Computed values

According to PBEsol+D3(BJ), the (112̄0) surface plane of Mg4 Se1 Te3 [R3m] (t_film = 4.5 Å) has an EA of 2.88 eV.

According to BEEF-vdW, a two-dimensional crystal of H4 I1 N1 [P4/nmm] (2-layer) has an EA of 3.15 eV.

According to TM, the (001) surface plane of Ca1 H4 Pt1 [Immm] (t_film = 10.2 Å) has an EA of 4.49 eV.

According to mTASK, the (100) surface plane of Cd4 Mg1 O5 [I4̄] (t_film = 7.8 Å) has an EA of 4.04 eV.

At the optB88-vdW level, the (001) surface plane of Br6 Tl2 Zr1 [C2/m] (t_film = 12.2 Å) shows an EA of 4.24 eV.

According to r²SCAN, the (100) surface plane of Ag1 Au1 Cl6 Fr2 [I4/mmm] (t_film = 10.9 Å) has an EA of 5.24 eV.

According to HSE06+D3(BJ), a two-dimensional crystal of Re1 S6 Ta1 W1 [Cm] (2-layer) (remark: doubtful) has an EA of 4.31 eV.

At the DFT-LDA level, the (11-20) surface of CsBr3 [R-3m] (6.4 Å film) shows an EA of 4.82 eV.

At the TASK level, As substituting for P in a sheet of GeP (1 in 18) (remark: doubtful) shows an EA of 4.01 eV.

At the mBEEF level, the (010) surface plane of Al1 In1 S2 [Ima2] (t_film = 18.0 Å) shows an EA of 3.63 eV.

According to GGA-PBEsol, the (101) surface plane of Br2 Cl4 K2 Mn1 [I4/mmm] (t_film = 11.3 Å) has an EA of 5.34 eV.

According to GGA-PBEsol, a (110)-oriented film of Ba1 Pd1 Te1 (about 11 Å thick, orientation given in the ordered crystal's axes, with strontium in place of the outermost barium) has an EA of 3.21 eV.